DFT results

Sr2Zr3O8 (space group C2/m) by r²SCAN → root-mean-square displacement of oxygen atoms along a at 298 K 0.085 Å, square root of the b-axis mean-square displacement of O at 298 K 0.083 Å, square root of the c-axis mean-square displacement (MSD) of O at 298 K 0.084 Å
ordered Hg0.25Cd0.75Te (space group I-42m, tetragonal) by r2SCAN+rVV10 → square root of the c-axis mean-square displacement (MSD) of Hg at 298 K 0.187 Å, square root of the mean-square displacement (MSD) of Hg along an axis normal to c at 298 K 0.188 Å, square root of the c-axis mean-square displacement (MSD) of Cd at 298 K 0.161 Å, square root of the mean-square displacement (MSD) of Cd along an axis normal to c at 298 K 0.162 Å, square root of the c-axis mean-square displacement (MSD) of Te at 298 K 0.138 Å, square root of the mean-square displacement (MSD) of Te along an axis normal to c at 298 K 0.140 Å
LuMoO4Cl (space group P-1, triclinic) by r²SCAN → root-mean-square displacement of oxygen atoms along a at 298 K 0.116 Å, square root of the b-axis mean-square displacement of O at 298 K 0.110 Å, square root of the c-axis mean-square displacement (MSD) of O at 298 K 0.122 Å, root-mean-square displacement of chlorine atoms along a at 298 K 0.114 Å, square root of the b-axis mean-square displacement of Cl at 298 K 0.124 Å, square root of the c-axis mean-square displacement (MSD) of Cl at 298 K 0.105 Å
Cu2HfTeSeS (space group C2/m, monoclinic) by r²SCAN → root-mean-square displacement of tellurium atoms along a at 298 K 0.089 Å, square root of the b-axis mean-square displacement of Te at 298 K 0.089 Å, square root of the c-axis mean-square displacement (MSD) of Te at 298 K 0.087 Å, root-mean-square displacement of selenium atoms along a at 298 K 0.100 Å, square root of the b-axis mean-square displacement of Se at 298 K 0.104 Å, square root of the c-axis mean-square displacement (MSD) of Se at 298 K 0.098 Å
Ag2ScInSe4 (space group I-4, tetragonal) by r2SCAN+rVV10 → square root of the c-axis mean-square displacement (MSD) of Se at 298 K 0.180 Å, square root of the mean-square displacement (MSD) of Se along an axis normal to c at 298 K 0.167 Å
Mg3TeSe2 (space group Cc, monoclinic) by r2SCAN+rVV10 → root-mean-square displacement of selenium atoms along a at 298 K 0.118 Å, square root of the b-axis mean-square displacement of Se at 298 K 0.117 Å, square root of the c-axis mean-square displacement (MSD) of Se at 298 K 0.121 Å
Sr4BiNTe (space group I4mm, tetragonal) by r2SCAN+rVV10 → square root of the c-axis mean-square displacement (MSD) of Te at 298 K 0.098 Å, square root of the mean-square displacement (MSD) of Te along an axis normal to c at 298 K 0.112 Å
Ba4PdTi2O10 (space group Cmce, orthorhombic) by r²SCAN → root-mean-square displacement of titanium atoms along a at 298 K 0.065 Å, square root of the b-axis mean-square displacement of Ti at 298 K 0.071 Å, square root of the c-axis mean-square displacement (MSD) of Ti at 298 K 0.067 Å, root-mean-square displacement of oxygen atoms along a at 298 K 0.094 Å, square root of the b-axis mean-square displacement of O at 298 K 0.093 Å, square root of the c-axis mean-square displacement (MSD) of O at 298 K 0.104 Å
ordered MgTe0.5S0.5 (space group I-42d, tetragonal) by r2SCAN+rVV10 → square root of the c-axis mean-square displacement (MSD) of Mg at 298 K 0.125 Å, square root of the mean-square displacement (MSD) of Mg along an axis normal to c at 298 K 0.125 Å, square root of the c-axis mean-square displacement (MSD) of Te at 298 K 0.121 Å, square root of the mean-square displacement (MSD) of Te along an axis normal to c at 298 K 0.118 Å, square root of the c-axis mean-square displacement (MSD) of S at 298 K 0.110 Å, square root of the mean-square displacement (MSD) of S along an axis normal to c at 298 K 0.114 Å
Ba5(BO3)3(CN) (space group C2221, orthorhombic) by r²SCAN → root-mean-square displacement of carbon atoms along a at 298 K 0.197 Å, square root of the b-axis mean-square displacement of C at 298 K 0.168 Å, square root of the c-axis mean-square displacement (MSD) of C at 298 K 0.126 Å, root-mean-square displacement of oxygen atoms along a at 298 K 0.107 Å, square root of the b-axis mean-square displacement of O at 298 K 0.122 Å, square root of the c-axis mean-square displacement (MSD) of O at 298 K 0.125 Å
Ni3PdSi4 (space group P21/m, monoclinic) by r²SCAN → root-mean-square displacement of nickel atoms along a at 298 K 0.066 Å, square root of the b-axis mean-square displacement of Ni at 298 K 0.079 Å, square root of the c-axis mean-square displacement (MSD) of Ni at 298 K 0.067 Å, root-mean-square displacement of palladium atoms along a at 298 K 0.061 Å, square root of the b-axis mean-square displacement of Pd at 298 K 0.077 Å, square root of the c-axis mean-square displacement (MSD) of Pd at 298 K 0.064 Å
Ni2ZrSb (space group P63/mmc, hexagonal) by r²SCAN → square root of the c-axis mean-square displacement (MSD) of Ni at 298 K 0.096 Å, square root of the mean-square displacement (MSD) of Ni along an axis normal to c at 298 K 0.083 Å, square root of the c-axis mean-square displacement (MSD) of Zr at 298 K 0.066 Å, square root of the mean-square displacement (MSD) of Zr along an axis normal to c at 298 K 0.072 Å, square root of the c-axis mean-square displacement (MSD) of Sb at 298 K 0.079 Å, square root of the mean-square displacement (MSD) of Sb along an axis normal to c at 298 K 0.069 Å
Na2BaAl4Si4O16 (space group Iba2, orthorhombic) by r²SCAN → root-mean-square displacement of oxygen atoms along a at 298 K 0.099 Å, square root of the b-axis mean-square displacement of O at 298 K 0.095 Å, square root of the c-axis mean-square displacement (MSD) of O at 298 K 0.097 Å
Mg6SeS5 (space group C2/m) by r²SCAN → root-mean-square displacement of sulfur atoms along a at 298 K 0.082 Å, square root of the b-axis mean-square displacement of S at 298 K 0.082 Å, square root of the c-axis mean-square displacement (MSD) of S at 298 K 0.082 Å
Ba2CaO3 (space group P-3m1) by r²SCAN → square root of the c-axis mean-square displacement (MSD) of Ba at 298 K 0.097 Å, square root of the mean-square displacement (MSD) of Ba along an axis normal to c at 298 K 0.090 Å, square root of the c-axis mean-square displacement (MSD) of Ca at 298 K 0.085 Å, square root of the mean-square displacement (MSD) of Ca along an axis normal to c at 298 K 0.109 Å, square root of the c-axis mean-square displacement (MSD) of O at 298 K 0.105 Å, square root of the mean-square displacement (MSD) of O along an axis normal to c at 298 K 0.108 Å
Sr2ZnPtO6 (space group R-3, rhombohedral) by r²SCAN → square root of the c-axis mean-square displacement (MSD) of O at 298 K 0.118 Å, square root of the mean-square displacement (MSD) of O along an axis normal to c at 298 K 0.106 Å
BaMo(BO3)2 (space group P-1) by r2SCAN+U → root-mean-square displacement of barium atoms along a at 298 K 0.100 Å, square root of the b-axis mean-square displacement of Ba at 298 K 0.104 Å, square root of the c-axis mean-square displacement (MSD) of Ba at 298 K 0.099 Å, root-mean-square displacement of molybdenum atoms along a at 298 K 0.063 Å, square root of the b-axis mean-square displacement of Mo at 298 K 0.063 Å, square root of the c-axis mean-square displacement (MSD) of Mo at 298 K 0.088 Å
Ni2GeSi (space group Pmc21) by r²SCAN → root-mean-square displacement of silicon atoms along a at 298 K 0.072 Å, square root of the b-axis mean-square displacement of Si at 298 K 0.077 Å, square root of the c-axis mean-square displacement (MSD) of Si at 298 K 0.074 Å
K2Li(NH2)3 (space group P42/m, tetragonal) by r²SCAN → square root of the c-axis mean-square displacement (MSD) of H at 298 K 0.256 Å, square root of the mean-square displacement (MSD) of H along an axis normal to c at 298 K 0.246 Å
Fe2(SeO3)3 (ferric selenite) (space group P63/m, hexagonal) by r2SCAN+U → square root of the c-axis mean-square displacement (MSD) of Fe at 298 K 0.080 Å, square root of the mean-square displacement (MSD) of Fe along an axis normal to c at 298 K 0.139 Å, square root of the c-axis mean-square displacement (MSD) of Se at 298 K 0.091 Å, square root of the mean-square displacement (MSD) of Se along an axis normal to c at 298 K 0.127 Å, square root of the c-axis mean-square displacement (MSD) of O at 298 K 0.111 Å, square root of the mean-square displacement (MSD) of O along an axis normal to c at 298 K 0.149 Å
AgZnCrF6 (space group P-31c, trigonal) by r2SCAN+U → square root of the c-axis mean-square displacement (MSD) of Ag at 298 K 0.112 Å, square root of the mean-square displacement (MSD) of Ag along an axis normal to c at 298 K 0.133 Å, square root of the c-axis mean-square displacement (MSD) of Zn at 298 K 0.146 Å, square root of the mean-square displacement (MSD) of Zn along an axis normal to c at 298 K 0.101 Å, square root of the c-axis mean-square displacement (MSD) of Cr at 298 K 0.124 Å, square root of the mean-square displacement (MSD) of Cr along an axis normal to c at 298 K 0.096 Å
Ba2MoO5 (space group Pna21, orthorhombic) by r²SCAN → root-mean-square displacement of barium atoms along a at 298 K 0.102 Å, square root of the b-axis mean-square displacement of Ba at 298 K 0.090 Å, square root of the c-axis mean-square displacement (MSD) of Ba at 298 K 0.092 Å, root-mean-square displacement of molybdenum atoms along a at 298 K 0.082 Å, square root of the b-axis mean-square displacement of Mo at 298 K 0.070 Å, square root of the c-axis mean-square displacement (MSD) of Mo at 298 K 0.071 Å
Ba3Bi2 (space group P-3m1, trigonal) by r2SCAN+rVV10 → square root of the c-axis mean-square displacement (MSD) of Ba at 298 K 0.151 Å, square root of the mean-square displacement (MSD) of Ba along an axis normal to c at 298 K 0.139 Å, square root of the c-axis mean-square displacement (MSD) of Bi at 298 K 0.127 Å, square root of the mean-square displacement (MSD) of Bi along an axis normal to c at 298 K 0.124 Å
bütschliite K2Ca(CO3)2 by r²SCAN → square root of the c-axis mean-square displacement (MSD) of K at 298 K 0.154 Å, square root of the mean-square displacement (MSD) of K along an axis normal to c at 298 K 0.113 Å, square root of the c-axis mean-square displacement (MSD) of Ca at 298 K 0.107 Å, square root of the mean-square displacement (MSD) of Ca along an axis normal to c at 298 K 0.085 Å, square root of the c-axis mean-square displacement (MSD) of C at 298 K 0.104 Å, square root of the mean-square displacement (MSD) of C along an axis normal to c at 298 K 0.093 Å